According to DFT (PBEsol), NiPtFeMn (#47) ((010) in-plane biaxial strain of +3%) (remark: not the ground state) has a largest Pt–ligand distance in the first coordination shell of 2.657 Å and a lattice strain perpendicular to the (010) planes of -3.387 %. According to DFT (PBE), NiPd2PtGe4 (#6) (under uniaxial strain of -1% in the [100] direction) has a largest Pt–ligand distance in the first coordination shell of 3.012 Å and an average transverse strain of 0.390 %.